Calculated properties

When a Pd₂Ge₃(001) slab [Pnma, orthorhombic] (thickness t = 12.6 Å) is calculated with HSE06 (remark: doubtful: it includes the strain energy of another functional's geometry), the surface energy is 1.12 J m⁻².
We ran PET-OMAD-S (machine-learned potential) on a Rb₂TiBr₄I₂(010) slab [C2/m, monoclinic] (thickness t = 15.0 Å) and found that its surface energy is 0.06 J m⁻².
When an ordered In₀.₆Ga₀.₄P₀.₄Sb₀.₆(112̄0) slab [R3m, rhombohedral] (thickness t = 4.3 Å) is calculated with PET-OMAD-S+D3(BJ) (machine-learned potential), the surface energy is 0.62 J m⁻².
When a Sc₆Si₂C(111) slab [Fm3̄m, cubic] (thickness t = 20.0 Å) is calculated with HSE06 (remark: doubtful: it includes the strain energy of another functional's geometry), the surface energy is 1.15 J m⁻².
When a Lu₂Ni₂In(100) slab [P4/mbm, tetragonal] (thickness t = 3.6 Å) is calculated with r2SCAN, the surface energy is 1.45 J m⁻².
When the (110) surface of Ga2AsSb [I-42d] (4.2 Å film) is calculated with PBEsol, the surface energy is 0.50 J m⁻².
We ran r2SCAN on an Y₆MnAs₂(101̄0) slab [P6̄2m, hexagonal] (thickness t = 6.7 Å) and found that its surface energy is 0.87 J m⁻².
We ran HSE06 on the (11-20) surface of Rb4SSe [R-3m] (5.5 Å film) and found that its surface energy is 0.20 J m⁻².
When an ordered Cs₀.₄Li₀.₆Br(010) slab [C2/m, monoclinic] (thickness t = 4.3 Å) is calculated with PBEsol, the surface energy is 0.14 J m⁻².
We ran PET-MAD-S 1.6 (machine-learned potential) on the (100) surface of RuZn3 [I4/mmm] (9.3 Å film) and found that its surface energy is 1.78 J m⁻².
We ran r2SCAN on the (010) surface of Cd6SSe5 [Cmmm] (16.8 Å film) and found that its surface energy is 0.30 J m⁻².
When an ordered Cd₀.₅Hg₀.₅S₀.₂₅Te₀.₇₅(010) slab [Cm, monoclinic] (thickness t = 9.0 Å) is calculated with HISS (remark: doubtful: it includes the strain energy of another functional's geometry), the surface energy is 0.19 J m⁻².